Compound, Space group, Case, Theory, Remark, Result
PdPt2Fe3Mn2, No. 25, -, HISS, not the ground state, calculated band gap 0.0 eV
C20H12F2N4O4, No. 15, "(100) biaxial strain, ε = +1.5%", rVV10, -, calculated band gap 1.5 eV
HfFe2Al, Fm-3m, +2% uniaxial strain along [110], LDA, doubtful: the smearing may have much effect on the result, spin polarisation near the Fermi level -48.10 %; largest spin moment on one atom 0.380 μB
Ga3SbAs4, No. 156, -, GGA-PBEsol, -, formation energy -0.1 eV per atom